PBEsol gives monoclinic WAl4 (Cm) (r2SCAN-relaxed structure, c < a < b) a Fermi velocity averaged over the Fermi surface of 3.21 ×10⁵ m/s.